Computed values

We ran r²SCAN+rVV10 on MgHgTe2 [Pmn21] and found that its calculated maximum bandgap in the neighbourhood of the Fermi energy is 0.977 eV and its calculated HOMO-LUMO energy gap ΔEHL is 0.977 eV.
We ran HISS on the (100) face of ZrMoSi [Pnma] (13.9 Å film) (remark: doubtful: it includes the strain energy of another functional's geometry) and found that its surface energy σ is 3.3 J m⁻².
When a neutral missing P atom (site 1 of 2) in Al3PAsSb [P1] (48-atom cell) is calculated with HSE06, the calculated maximum bandgap in the neighbourhood of the Fermi energy is 0.577 eV, the calculated HOMO-LUMO energy gap ΔEHL is 0.577 eV, the net spin magnetisation per cell is 1 Bohr magnetons and the maximum spin magnetic moment on a single atom is 0.194 Bohr magnetons.
When Fe on the Ir site (13-fold site) in Ti2Ir6B [P4/mmm] (1 in 24) is calculated with r2SCAN, the electronic DOS in a window of about ±0.4 eV centered on the Fermi energy is 0.358 states/eV per atom, the spin polarization ratio near the Fermi energy is -1.41 %, the net spin magnetisation per cell is 1.438 Bohr magnetons and the maximum spin magnetic moment on a single atom is 2.142 Bohr magnetons.
We ran r2SCAN on the (001) face of IrPtGe2 [P2_1/m] (12.4 Å film) and found that its electronic DOS in a window of about ±0.2 eV centered on the Fermi energy is 0.359 states/eV per atom.
We ran HSE06+D3(BJ) on a neutral interstitial Cu atom in NbWS2Se2 [Cm] (24-atom cell) and found that its electronic DOS in a window of about ±0.4 eV centered on the Fermi energy is 0.254 states/eV per atom.
When the (11-20) face of Zr2In [P6_3/mmc] (10.0 Å film) is calculated with r2SCAN, the mean nearest-neighbour distance is 2.957 Å, the slab thickness between the outermost nuclei is 7.810 Å and the shortest nearest-neighbor distance is 2.899 Å.
We ran PET-OMat-S (machine-learned potential) on Pt6Pd5Ga [Immm] and found that its isotropic shear modulus μ (Hill approximation) is 41.03 GPa, its aggregate Young's modulus Y (VRH) is 115.2 GPa, its Poisson's ratio (Voigt–Reuss–Hill average) is 0.404, its polycrystalline longitudinal elastic wave velocity vl is 3.990 km s⁻¹, its polycrystalline transverse sound velocity is 1.602 km s⁻¹ and its ΘD (elastic) is 217.4 K.
We ran r²SCAN+rVV10 on the (110) face of TaMn2Ge [Fm-3m] (8.3 Å film) and found that its net magnetic moment μ is 1.4 μ_B/atom.
When the (110) face of ordered Ta0.1Nb0.9 [P4/mmm] (4.6 Å film) is calculated with HSE12s, the calculated bandgap is 0.0 eV.
We ran PBEsol+SOC on BiSbOS2 [P4/nmm] and found that its calculated maximum bandgap in the neighbourhood of the Fermi energy is 0.268 eV and its calculated HOMO-LUMO energy gap ΔEHL is 0.268 eV.
When F substituting for O (site 3 of 6) in BaV3O8 [P21/m] (1 in 32) is calculated with r2SCAN, the substitution energy is 0.4 eV.
When the (110) face of Mn2FeSn [F-43m] (6.3 Å film) is calculated with PBEsol, the net magnetic moment μ is 1.8 μ_B/atom.
When a two-dimensional crystal of MgSn3O4 is calculated with r2SCAN, the E_vac − E_VBM is 5.3 eV.
We ran r²SCAN+D3(BJ) on MoW3ReS9Te [Cm] and found that its atomic volume is 19 Å³/atom.
We ran HSE06 on a neutral Co-on-Zn antisite (site 2 of 4) in MgCoZn12 [C2/m] (28-atom cell, from the pure elements) (remark: doubtful: it includes the strain energy of another functional's geometry) and found that its E_f is 0.5 eV.
We ran r2SCAN on the (101) surface of PdAgSn4 [P4/mmm] (3.8 Å film) and found that its mean nearest-neighbour distance is 2.753 Å, its slab thickness between the outermost nuclei is 1.744 Å and its shortest nearest-neighbor distance is 2.701 Å.
We ran r2SCAN on Pd on the Ir site (next to 4 Ir, 6 Ta and 2 W) in Ta3WIr4 [Pmmm] (1 in 16) and found that its a is 3.890 Å, its b-axis length is 3.990 Å, its c lattice constant is 8.044 Å, its avg. dopant–NN distance (12 neighbors) is 2.816 Å and its change in cell volume per atom is 0.051 %.
When a sheet of Mg2Al2Se3Te2 [P-3m1] (1 layer) is calculated with GAM, the EA is 2.9 eV.
When a neutral Ta vacancy in TaNb2N3 [P-3m1] (48-atom cell, from the pure elements) is calculated with r2SCAN, the E_f is 1.7 eV.
We ran HISS on In substituting for Ge (site 4 of 8) in SnGe8C [Cm] (1 in 24) and found that its electronic DOS in a window of about ±0.4 eV centered on the Fermi energy is 0.085 states/eV per atom.
We ran HSE06 on Sb on the Ge site in Fe6BGe2 [P-62m] (1 in 6) and found that its electronic DOS in a window of about ±0.4 eV centered on the Fermi energy is 0.345 states/eV per atom, its spin polarization ratio near the Fermi energy is -22.85 %, its net spin magnetisation per cell is 45.96 Bohr magnetons and its maximum spin magnetic moment on a single atom is 2.905 Bohr magnetons.
We ran WC on In5Al2P7 [P1] and found that its calculated maximum bandgap in the neighbourhood of the Fermi energy is 1.248 eV and its calculated HOMO-LUMO energy gap ΔEHL is 1.248 eV.
When Se on the P site (site 5 of 7) in Ga2Al5P7 [R3m] (1 in 21) is calculated with PBEsol (remark: doubtful), the net spin magnetisation per cell is 0.291 Bohr magnetons and the maximum spin magnetic moment on a single atom is 0.007 Bohr magnetons.